Calculated properties

At the PBEsol+D3(BJ) level, trigonal SnSi₅C₃Ge₃ (P3m1) (remark: doubtful: it includes the strain energy of another functional's geometry) shows a formation energy of 0.4 eV atom⁻¹.
At the PET-MAD-S 1.6 (machine-learned potential) level, TaSiC2 (P3m1) shows a formation energy of 0.0 eV atom⁻¹.
At the PBE level, tetragonal AgCo₂Ta (P4/mmm) shows a formation energy of 0.1 eV atom⁻¹.
According to PBE, rhombohedral Co₃Fe₄ (R3̄m) has a formation energy of 0.1 eV atom⁻¹.
According to PBE, orthorhombic NbHfPb₂O₆ (Pmm2) has a formation energy of -2.3 eV atom⁻¹.
At the PBE level, rhombohedral Al₃InO₆ (R3) shows a formation energy of -2.6 eV atom⁻¹.
At the LDA level, monoclinic AlGaIn₂O₆ (Cm) (remark: doubtful: it includes the strain energy of another functional's geometry) shows a formation energy of -2.2 eV atom⁻¹.
According to PET-OMat-S (machine-learned potential), InGa2P2As (P3m1) has a formation energy of -0.3 eV atom⁻¹.